DFT results

Calculations on neutral interstitial Ba (Ba_i) in BaLa4 [I4/mmm] (supercell size: 25 atoms) with r2SCAN yield a density of states within about 0.4 eV of the Fermi energy of 1.374 states/eV per atom.
Calculations on LaGa3 [P63/mmc] with vdW-DF3-opt2 yield a density of states within about 0.4 eV of the Fermi energy of 0.319 states/eV per atom.
Calculations on Co on the Mo site (Co_Mo) in A15 Mo3Al (8.33% Co doping) with r2SCAN+rVV10 yield a density of states within about 0.4 eV of the Fermi energy of 0.562 states/eV per atom.
With PBEsol, we obtain for Li3Ag8 [C2/m] a density of states within about 0.4 eV of the Fermi energy of 0.273 states/eV per atom.
Calculations on Rh2InSi [P4/mmm] with BEEF-vdW yield a density of states within about 0.4 eV of the Fermi energy of 0.333 states/eV per atom.
Calculations on Zr on the vanadium site (Zr_V) in VIr3 [Pm-3m] (25% Zr doping) with HSE06 yield a density of states within about 0.4 eV of the Fermi energy of 0.340 states/eV per atom.
With vdW-DF-cx, we obtain for a neutral Si vacancy (site 1 of 2) in SrCaIr2Si2 [P4mm] (24-atom cell) a density of states within about 0.4 eV of the Fermi energy of 0.513 states/eV per atom.
Calculations on RhZn7 [Fm-3m] with PBEsol yield a density of states within about 0.4 eV of the Fermi energy of 0.339 states/eV per atom.
Calculations on SiC [Cm] with HSEsol yield a density of states within about 0.4 eV of the Fermi energy of 0.060 states/eV per atom.
With TM, we obtain for neutral Bi on the Zr site (Bi_Zr) (next to 3 Bi, 2 Ga and 10 Zr) in Zr10Ga3Bi3 [P-62m] (supercell size: 32 atoms) a density of states within about 0.4 eV of the Fermi energy of 0.700 states/eV per atom.
With HSE06, we obtain for Zn on the Au site (Zn_Au) (next to 10 Mg) in Mg5Au3 [I4/mcm] (16.7% Zn doping) (remark: doubtful) a density of states within about 0.4 eV of the Fermi energy of 0.206 states/eV per atom.
Calculations on a neutral vacancy on the Mg sublattice (V_Mg) in MgY2AlN [P4/mmm] (supercell size: 30 atoms) with r2SCAN yield a density of states within about 0.4 eV of the Fermi energy of 0.364 states/eV per atom.
Calculations on S on the P site (S_P) in Ti8C3P2N3 [P-3m1] (25% S doping) with r2SCAN yield a density of states within about 0.4 eV of the Fermi energy of 0.307 states/eV per atom.
Calculations on Ca2Rh4GaSn3 [C222] with r2SCAN+rVV10 yield a density of states within about 0.4 eV of the Fermi energy of 0.466 states/eV per atom.
Calculations on a neutral Y-on-Zn antisite in YRuZn2 [I4/mmm] (32-atom cell) with HSE06 yield a density of states within about 0.4 eV of the Fermi energy of 0.305 states/eV per atom.
Calculations on a neutral vacancy on the La sublattice (V_La) in LaIr2Zn2B [P4/mmm] (supercell size: 24 atoms) with r2SCAN-L yield a density of states within about 0.4 eV of the Fermi energy of 0.357 states/eV per atom.
With OFR2, we obtain for neutral Sn on the C site (Sn_C) in Ti3SnC [Cmcm] (supercell size: 30 atoms) (remark: doubtful: the average over energy may be far from the value at the Fermi level itself, and can even change the other way) a density of states within about 0.4 eV of the Fermi energy of 0.684 states/eV per atom.
With PBEsol, we obtain for Sc substituting for Nb in Hf2NbC3 [P-3m1] (1 in 4) a density of states within about 0.4 eV of the Fermi energy of 0.207 states/eV per atom.
With vdW-DF-cx, we obtain for MoPt4 [I4/mmm] a density of states within about 0.4 eV of the Fermi energy of 1.025 states/eV per atom.
Calculations on Au on the Ge site (Au_Ge) in Heusler MnCo2Ge (1/8 substitution) with MVS yield a density of states within about 0.4 eV of the Fermi energy of 0.639 states/eV per atom, a spin polarization P close to the Fermi level of -22.66 %, a total spin magnetic moment of the cell of 44.04 μ_B and a maximum site-projected spin moment of 3.357 μ_B.
With WC, we obtain for Ti5Ga2N3 [R-3m] a density of states within about 0.4 eV of the Fermi energy of 0.469 states/eV per atom.
With r2SCAN+SOC, we obtain for a neutral vacancy on the C sublattice (V_C) (next to 6 Ti) in Ti7MoC4 [R3m] (supercell size: 24 atoms) a density of states within about 0.4 eV of the Fermi energy of 0.744 states/eV per atom.
With PBEsol, we obtain for In on the Sn site (In_Sn) (next to 2 Ge and 2 Si) in SnGe4Si [P1] (1/4 substitution) a density of states within about 0.4 eV of the Fermi energy of 0.159 states/eV per atom.
Calculations on neutral Mo on the vanadium site (Mo_V) (next to 8 Mo and 6 V) in V3Mo2Pd [P4/mmm] (supercell size: 24 atoms) with PBEsol yield a density of states within about 0.4 eV of the Fermi energy of 1.012 states/eV per atom.
Calculations on a neutral vacancy on the Si sublattice (v_Si) (next to 2 Si, 2 Ti, 4 V and 3 Zr) in Zr3Ti3V4Si6 [Amm2] (supercell size: 32 atoms) with HSE06 (remark: doubtful: the average over energy may be far from the value at the Fermi level itself, and can even change the other way) yield a density of states within about 0.4 eV of the Fermi energy of 0.463 states/eV per atom.
Calculations on Hf5ZnSb3 [P6_3/mcm] with r2SCAN+SOC yield a density of states within about 0.4 eV of the Fermi energy of 0.425 states/eV per atom.
With TASK, we obtain for Au on the Pd site (Au_Pd) in Hf4PdGa [P4/mcc] (1/4 substitution) a density of states within about 0.4 eV of the Fermi energy of 0.861 states/eV per atom.
With HSE06, we obtain for Ba2Zn4InGe3 [P-4m2] a density of states within about 0.4 eV of the Fermi energy of 0.224 states/eV per atom.
Calculations on Al on the Zn site (Al_Zn) in Ca3Ni2Zn2Sb4 [P-3m1] (1/6 substitution) with optPBE-vdW yield a density of states within about 0.4 eV of the Fermi energy of 0.480 states/eV per atom.
With HSE06, we obtain for a neutral Zr-on-Al antisite in ZrAgAl [P31m] (27-atom cell) a density of states within about 0.4 eV of the Fermi energy of 0.530 states/eV per atom.
With N12, we obtain for Zr on the Ta site (Zr_Ta) in HfTa2Nb3N6 [P-6m2] (1/8 substitution) a density of states within about 0.4 eV of the Fermi energy of 0.252 states/eV per atom.
Calculations on La on the Hf site (La_Hf) in Co2HfSi2 [I4/mmm] (1/5 substitution) with HISS yield a density of states within about 0.4 eV of the Fermi energy of 0.254 states/eV per atom.